DFT results

LiAu$_2$Al (space group Fm$\bar{3}$m), with the lattice vectors of ZrAu$_2$Al; TM; average DOS within approximately ±0.2 eV of the Fermi level 0.290 states/eV per atom; Fermi-surface average of v$_F$ 11.74 10⁵ m/s
Sc2VPO8 (space group I-4m2), at 1.5 GPa; LAK; average volume per atom 11.3 Å³ per atom
Pb$_3$MgSnSe$_5$ (space group R$\bar{3}$m), R$\bar{3}$m ordering, 33% unlike pairs; PET-OMat-S (machine-learned potential); bulk modulus B$_0$ 47 GPa
Nb$_2$Se (space group C2/m); HSE06 hybrid DFT; calculated energy gap 0.00 eV
Pd$_2$Ni$_2$GeTi (space group P4mm); HSE06 hybrid DFT (remark: doubtful: it includes the strain energy of another functional's geometry); formation enthalpy -0.46 eV atom⁻¹
Co$_2$NiAl$_5$ (space group R$\bar{3}$m); MACE-MPA-0 (machine-learned potential); lowest q = 0 optical phonon frequency ν$_{opt}$ (minus sign if imaginary) 58.32 cm^-1
Ge$_4$Se$_3$Te, free-standing 2D crystal; DFT (PBEsol); hole effective mass (harmonic mean over directions) 0.111 m_e
PbCd$_4$Se$_5$ (space group Imm2), -4.5% uniaxial strain parallel to [001]; mBJ; calculated smallest direct gap 2.342 eV
HfZrTi$_6$N$_8$ (space group Fmmm), +4.5% [100]/[010] shear strain; DFT (PBEsol); average DOS within approximately ±0.4 eV of the Fermi level 0.395 states/eV per atom; E$_{strained}$ − E$_{unstrained}$ 10.03 meV/atom; τ$_{shear}$ 7.142 GPa
C$_5$H$_4$N$_2$O$_2$ (space group P2$_1$/m), -3% strain along the [010] axis, no transverse cell relaxation; HSE06+D3; mean nearest-neighbour distance 1.153 angstrom; minimum distance from N to its nearest neighbors 1.322 angstrom; maximum first-shell bond length around nitrogen 1.332 angstrom
americium monophosphide (space group R$\bar{3}$m); DFT (PBEsol) (remark: not the ground state); ρ$_{calc}$ 10.25 g/cc; mean nearest-neighbour distance 2.811 angstrom; lattice parameter along the a axis 3.984 angstrom; average nearest-neighbor distance at the 6-coordinate P site 2.811 angstrom
HgAsP (space group C2), -3.6% uniaxial strain parallel to [010]; DFT (PBEsol); maximum first-shell bond length around mercury 3.635 angstrom; mean transverse normal strain 3.074 %
Al$_7$PAs$_6$ (space group R3m), +1% equibiaxial strain in (0001); DFT (PBEsol); average volume per atom 22.9 Å³ per atom
3R-NbS2 (space group R3m), +2% uniaxial strain along [11-20]; r2SCAN+D3(BJ) (remark: doubtful: the average over energy may be far from the value at the Fermi level itself, and can even change the other way); average DOS within approximately ±0.2 eV of the Fermi level 0.923 states/eV per atom
Sc3Al (space group Pm-3m); HSE06 hybrid DFT; average volume per atom 22.0 Å³ per atom
HfZr$_3$S$_4$Se$_4$ (space group P3m1); M08-SO; calculated energy gap 3.46 eV
Y$_2$AsSb (space group P$\bar{6}$m2); HSE06 hybrid DFT; average DOS within approximately ±0.4 eV of the Fermi level 0.107 states/eV per atom
Cd$_3$ZnSe$_4$ (space group P$\bar{4}$3m), with the lattice vectors of Cd$_3$ZnS$_4$; DFT (PBEsol) (remark: doubtful); ⟨ε$_∞$⟩ 7.681; long-wavelength refractive index n$_∞$ averaged over polarisation directions 2.771
pyrite-type GeN$_2$ (space group Pa$\bar{3}$), -2% uniaxial strain parallel to [111]; DFT (PBEsol) (remark: doubtful); effective mass of electrons 0.52 m_e
Ga$_3$B$_4$N$_4$P$_3$ (space group R3m); r2SCAN+rVV10; formation enthalpy -0.27 eV atom⁻¹
C$_4$H$_8$N$_2$O$_4$ (space group C2/m), +3.6% [100]/[010] shear strain; OFR2 (remark: doubtful); hole effective mass (harmonic mean over directions) 5.912 m_e
Ca$_2$Pt$_2$GaSn$_3$ (space group Cm); PET-OMAD-S (machine-learned potential); formation enthalpy -0.79 eV atom⁻¹
Y$_5$Zr$_3$N$_8$ (space group R$\bar{3}$m); DFT (PBEsol); stiffness matrix element C33 396.0 GPa; stiffness matrix element C44 162.7 GPa; Poisson's ratio (Hill) 0.205; polycrystalline longitudinal sound velocity 7.927 km s⁻¹; transverse elastic wave velocity in the polycrystal 4.829 km s⁻¹; θ$_D$ from elastic constants 672.5 K
wolframite-type nickel(II) molybdate; SevenNet-l3i5 (machine-learned potential); average volume per atom 11.1 Å³ per atom